InAl7N8 (Cm) was studied in PBE0@PBE, where its theoretical smallest direct gap equals 4.580 eV.
LiNbO3-type zinc metagermanate (R3c) ((0001) in-plane biaxial strain of +2%, no out-of-plane cell relaxation) was studied in rigid-ion Morse (force field), where its energy relative to the unstrained cell equals 12.72 meV/atom and its mean in-plane stress, positive in tension equals 10.26 GPa.
AuCo2BiO4 (C2/m) (-3% biaxial strain in the (001) plane, other dimensions held) was studied in PET-OMat-S (machine-learned potential), where its energy relative to the unstrained cell equals 29.41 meV/atom and its mean in-plane stress, positive in tension equals -13.46 GPa.
Within DFT-r2SCAN, cadmium selenide (F-43m) (in the CdS lattice) is found to have a mean distance to the nearest neighbour of 2.542 Å and a mean distance from the Se site to its 4 nearest neighbours of 2.542 Å.
Experimentally, In2S3 (β, I41/amd) has a smallest direct gap of 2.03 eV (300 K, optical). Within HSE06@PBE, corundum-type indium sulphide is found to have a theoretical smallest direct gap of 1.704 eV.
Within DFT-r2SCAN, In3Cu2 (C2/m) (under an applied pressure of 7.5 GPa) is found to have a density of states within about 0.2 eV of the Fermi level of 0.312 states/eV per atom.
Within DFT-PBEsol, TiZnLi2H8 (P-1) is found to have a longest distance from Li to its first shell of neighbours of 2.204 Å.
In2Al4NSb5 (P3m1) was studied in DFT-PBEsol, where its formation energy equals 0.04 eV/atom.
Within DFT-PBEsol, HfTi2N3 (P-3m1) (+1.6% biaxial strain in the (11-20) plane) is found to have a volume of 10.2 Å³/atom.
ordered K0.4Na0.6F (I4/mmm) was studied in DFT-PBEsol, where its elastic constant C33 equals 81.53 GPa, its elastic constant C44 equals 17.88 GPa, its Poisson's ratio (Hill average) equals 0.254, its longitudinal speed of sound in a polycrystal equals 5.062 km/s, its transverse speed of sound in a polycrystal equals 2.908 km/s and its elastic Debye temperature equals 387.5 K.
Be3Cu (C2/m) (-2% biaxial strain in the (010) plane) was studied in DFT (LDA), where its volume equals 8.3 Å³/atom.
Sc2H3Br3 (R32) was studied in SevenNet-0+D3(BJ) (machine-learned potential) (remark: without LO-TO splitting), where its highest zone-center phonon frequency equals 1833 cm-1.